Calculated properties

formula; space group; case; method; remark; result
a free-standing (001) film of 6 cation layers cut from polar orthorhombic (Pca21) Hf0.5Zr0.5O2; -; polar axis c, Hf and Zr in alternate planes, with 1 × (OH⁻ added on the positive face and H⁺ added on the negative face) per 26 Å² cell; r2SCAN on r2SCAN+rVV10 geometries; "not checked against measurements; rough, as the bare film leaves this phase"; energy change from the bare film (per pair of charges put on the faces, taking up H2O, negative if favorable) -1.039 eV
bare Cu(111); -; Al atom (bonded to 3 F, and to Cu of the surface) of intact adsorbed AlF3, coverage 1.14 per nm²; PBEsol ΔSCF on r2SCAN+rVV10 geometries; "its lab check passed, but had no case like this; its calibration, in a metal, may not carry over"; core-level Al 2p3/2 binding energy (from the Fermi level, calibrated to one measured line) 73.32 eV
amorphous oxide of In and Ga in the atomic ratio 3:1; -; "Ga atom (bonded to 4 O; 2.30 Å from the defect) at interstitial H (charge +1; as a hydroxyl; nearest metals Ga at 2.3 Å, In at 2.6 Å, In at 2.8 Å, In at 3.0 Å and In at 3.0 Å)"; r²SCAN; "such values missed their lab check; a learned potential made the glass"; "quadrupole coupling C_Q of ⁷¹Ga 26.1 MHz; field-gradient asymmetry η 0.22"
Ru(0001) surface with a 1/4 ML p(2×2) oxygen adlayer in hcp hollow sites; -; "O atom (in CO; bonded to C) of reacted COS (split into CO (on Ru) and S (on Ru)), adsorbed at an areal density of 0.99/nm²"; RPBE ΔSCF on r2SCAN+rVV10 geometries; "its lab check passed, but had no case like this; other products may be lower"; core-level O 1s binding energy (from the Fermi level, calibrated to one measured line) 531.83 eV
the aqueous cleavage of the Si-O bond of Si(OSi(OH)3)(OH)2-OSi(OH)3 (a cluster model of SiO2) by HF2⁻; -; 3 further explicit waters, etchant at 1 mol/L, an alternative to the lowest path found, associative path; ωB97M-V/SMD//B3LYP-D4; this method missed its lab check; Gibbs energy barrier at 25 °C (largest rise from the reactants or any minimum reached first) 42.6 kJ/mol
gaseous PMe2(NHMe); -; -; PBE0-D3(BJ); -; "dipole moment 1.55 D; HOMO energy -6.36 eV; computed HOMO-LUMO gap 6.15 eV; zero-point energy 341.7 kJ/mol; standard entropy at 298 K 359 J/(mol K); harmonic wavenumber of the strongest infrared band 3004 cm-1"
gas-phase negative-ion formation process MoO + e⁻ → O + Mo⁻; -; -; B2GP-PLYP-D3(BJ)//ωB97X-D3(BJ); not checked against measurements; thermochemical threshold energy at 0 K 4.89 eV
zinc-blende AlP; F-43m; interstitial N; DD-RSH-CAM; "a lower state may be missing; this method missed its lab check on levels"; emission width at 300 K (hole capture at charge -1) 0.49 eV
alpha-quartz silica; -; silicon-site carbon paired with silicon-site phosphorus (C(Si)–P(Si)), charge +1, C1 symmetry, local vibrational mode: the 3rd highest of 4, mainly a stretch of O-P; HSE06 at r2SCAN's lattice; its lab check passed, but had no case like this; harmonic wavenumber 1323 cm-1
In-Ga-Zn oxide (amorphous, 1:3:2 metal atomic ratio); -; O atom (bonded to 2 Ga and 2 Zn at 1.87 to 2.11 Å), defect-free, melt-quenched sample 5; r²SCAN; "such values missed their lab check; a learned potential made the glass"; "quadrupole coupling C_Q of ¹⁷O -2.74 MHz; field-gradient asymmetry η 0.84"
PtLa; Cmcm, no. 63; Fuchs–Sondheimer p = 0, no grain-boundary scattering, averaged over orientations; PBEsol + a Boltzmann size-effect model; "not checked against measurements; its bulk resistivity comes from a calculation that missed its lab check"; "thin-film resistivity at 295 K (5 nm thick) 28.1 μΩ cm; thin-film resistivity at 295 K (10 nm thick) 22.2 μΩ cm; thin-film resistivity at 295 K (20 nm thick) 19.2 μΩ cm; thin-film resistivity at 295 K (50 nm thick) 17.4 μΩ cm"
α-alumina; R-3c, no. 167; aluminum-site cobalt (Co(Al)); r2SCAN with HSE06 band edges; "less sure for a partly filled d or f shell; the carriers may be the host's own; a charge may not be stable; the host's gap may be too narrow; this method missed its lab check"; "transition level above valence band (+2/+1) 0.46 eV; transition level below conduction band (+2/+1) 7.65 eV"